Simulation summary

At the transition-state theory on RPBE//r²SCAN+rVV10 level, the reaction SnH3* + H* → SnH2* + H2(g) (elimination from an adsorbed fragment; the group's H leaves with the other site's H) at two bonded surface atoms (Ge-SnH3 and Ge-H) on otherwise H-covered Ge(110) (1.36 nm² cell) (remark: not checked against measurements) shows a log10 of the rate constant of crossing the barrier in s⁻¹ (300 °C) of 2.1, a log10 of the rate constant of crossing the barrier in s⁻¹ (400 °C) of 3.7 and a log10 of the rate constant of crossing the barrier in s⁻¹ (500 °C) of 4.9.
According to r²SCAN+rVV10, the etch step *Al + *OH + HCl(g) + H2O(g) → *Al-Cl + H2O(g) + H2O(g) (HCl turning OH into H2O, with H2O as the proton's relay) on hydroxylated (1-102) surface of α-Al2O3, with terminal and bridging OH at 4.1 and 4.1 nm⁻² respectively (cell area 1.22 nm²) has a highest occupied level of the slab (before the step, relative to vacuum) of -6.54 eV and a lowest unoccupied level of the slab (before the step, relative to vacuum) of -1.35 eV.